Ti2TaGe2 in P4/mbm; r2SCAN+D3(BJ)-ATM; formation energy per atom: -0.68 eV per atom
ordered Ga0.5Al0.5P0.5Sb0.5 in Cm; MACE-MPA-0 (machine-learned potential) (remark: without LO-TO splitting); highest optical phonon frequency at Γ: 374 cm^-1
pyrochlore lutetium pyrogermanate in Fd-3m; HSE06; theoretical largest spacing between adjacent energy levels near the Fermi level: 5.296 eV; theoretical E_gap (HOMO-LUMO): 5.296 eV
Ni4Cu in I4/m; PBEsol; formation energy per atom: 0.03 eV per atom
Sr3Mg2Al4 in C2/m; optB88-vdW; density of states N(E) averaged over approximately EF ± 0.2 eV: 0.544 states/eV per atom
InB4P5 in Imm2, aluminum replacing indium (AlIn), 1 out of 5; r²SCAN; density of states N(E) averaged over approximately EF ± 0.4 eV: 0.038 states/eV per atom
MgInVO4 in Imma, cadmium replacing indium (Cd_In), 1 out of 4; PBEsol+SOC; density of states N(E) averaged over approximately EF ± 0.4 eV: 0.428 states/eV per atom; net spin magnetic moment per cell: 6.999 Bohr magnetons; max. atomic spin moment ms: 1.611 Bohr magnetons; magnitude of the largest atomic orbital magnetic moment: 0.057 Bohr magnetons
Sr3Bi2O in Cmcm; SevenNet-0 (machine-learned potential); lowest optical phonon frequency at Γ (imaginary shown as negative): 12.50 cm^-1
Nb2W6Mo3(1 1 0) surface in C2/m, 13.2 Å slab; r²SCAN; surface energy per unit area: 3.33 J m⁻²
MnNi3Ga2(11-20) surface in P-3m1, 8.1 Å slab; vdW-DF2; work function: 4.96 eV
Ni2C in I4/mcm; PBEsol+DMFT; maximum long-time d-shell magnetic moment in the paramagnetic phase: 0.030 Bohr magnetons; largest instantaneous d-shell moment m_inst: 1.054 Bohr magnetons; mass enhancement m*/m: 1.277
Y8Ge5S in I-4, Al substituting for Ge (site 2 of 2), 1 in 10; HSE06; substitution energy: 1.48 eV
Fe2Co3PtNi2 in Cmmm; r2SCAN+rVV10; magnetic moment per atom: 1.65 Bohr magnetons per atom
SrPd2GaSn(1 0 0) surface in P4/nmm, 9.2 Å slab; PBEsol; surface energy per unit area: 0.92 J m⁻²
C14 Laves phase Na2Ba, neutral vacancy on the sodium sublattice (VNa) (site 1 of 2), supercell of 36 atoms, under barium-rich conditions; PBEsol; formation enthalpy: 0.59 eV
cubic BaOsO3, ruthenium replacing osmium (RuOs), 1 out of 7; PBEsol; density of states N(E) averaged over approximately EF ± 0.4 eV: 0.655 states/eV per atom; spin polarization ratio near the Fermi energy: -0.23 %; net spin magnetic moment per cell: 3.406 Bohr magnetons; max. atomic spin moment ms: 0.264 Bohr magnetons
Ru3Pt2Ni in P3m1; HSE06; density of states N(E) averaged over approximately EF ± 0.2 eV: 0.822 states/eV per atom
Ba6PtSb2 in P31m; MS-PBEl; density of states N(E) averaged over approximately EF ± 0.4 eV: 0.883 states/eV per atom
ordered GaP0.75Sb0.25 in R3m, neutral gallium antisite on the phosphorus site (GaP) (site 2 of 3), cell size N_atoms = 32; r²SCAN (remark: doubtful); net spin magnetic moment per cell: 0.259 Bohr magnetons; max. atomic spin moment ms: 0.059 Bohr magnetons
Cs2GeSeTe(0 1 0) surface in P2_1/m, 8.8 Å slab; PBEsol; surface energy per unit area: 0.17 J m⁻²
TaNb2Al in P4/mmm, (110) surface, 11.9 Å film; PBEsol+DMFT; maximum long-time d-shell magnetic moment in the paramagnetic phase: 0.170 Bohr magnetons; largest instantaneous d-shell moment m_inst: 1.787 Bohr magnetons; mass enhancement m*/m: 1.082
NaCl-type magnesium selenide; MACE-MPA-0 (machine-learned potential); atomic volume: 20.8 Å^3/atom
KAlTi2O6 in C2/c, (010) surface, 11.4 Å film; r²SCAN; CBM depth below vacuum: 2.71 eV
K2BaTa3O9 in P-3m1, neutral interstitial barium (Ba_i), pure-element reservoirs, 30-atom supercell; MS0 (remark: doubtful: it includes the strain energy of another functional's geometry); formation enthalpy: 5.38 eV